crystal & symmetry & case & method & result \\
\hline
V2Fe & No. 164 & - & HISS & calculated bandgap 0.0 eV \\
MgHfZrZn & No. 99 & (110) surface plane, film thickness 4.4 Å & r2SCAN & surface energy 1.5 J m-2 \\